Calculated properties

Crystal  Symmetry  System  Theory  Remark  Result
TiW2  P-3m1  -  MACE-MPA-0 (machine-learned potential)  -  mean atomic volume 16.1 Å3/atom
ordered Sn0.5Ge4Si1.5Pb  Cm, monoclinic  -  r2SCAN  doubtful: it includes the strain energy of another functional's geometry  mixing enthalpy with respect to Cm Sn3Ge8Si3 and Cm Pb3Ge8Si3 11.84 meV per atom
FeB-type hafnium monosilicide  -  (100) surface, 13.6 Å thick film  LDA  -  vacuum work function 2.66 eV
Na4Li2MnBrCl7  P4_2/mmc, tetragonal  pair in the middle configuration  HSEsol  -  calculated largest gap near E_F 5.103 eV; calculated HOMO-LUMO gap 5.103 eV; total magnetic moment per cell 10 μB; highest spin moment of any atom 4.502 μB
Rb3NaMg4F12  Im-3m  neutral H interstitial, 40-atom cell  PBE  -  total magnetic moment per cell 1 μB
Ta3S4  C2/m  -  r2SCAN  -  density of states N(E) averaged over approximately E_F ± 0.4 eV 0.400 states/eV per atom
MoReS4  Pm, monoclinic  -  LDA+SOC  -  density of states N(E) averaged over approximately E_F ± 0.2 eV 0.463 states/eV per atom
BaCo2As2  I4/mmm, tetragonal  (101) surface, 3.7 Å thick film  PBEsol  -  surface energy 1.10 J m⁻²
ordered Ge0.25Si0.75O2  C2, monoclinic  antimony substituting for silicon (Sb_Si) (site 1 of 2), on 1 of 12 sublattice sites  r2SCAN  -  substitutional energy 6.85 eV
Al3Sb2P  I-4m2, tetragonal  (100) surface, 10.6 Å thick film  PET-OMAD-S (machine-learned potential)  -  surface energy 0.66 J m⁻²
CoNi2Si6  P-3m1, trigonal  aluminum substituting for silicon (Al_Si) (next to 3 Co, 1 Ni and 6 Si), on 1 of 24 sublattice sites  PBEsol  doubtful  substitutional energy -0.08 eV
Sn3CGe2  P3m1, trigonal  -  PBEsol  -  a 4.062 angstrom; lattice constant c 10.14 angstrom; density 5.885 g/cm^3; mean distance to the closest neighbouring atom 2.419 angstrom; minimum interatomic distance 2.196 angstrom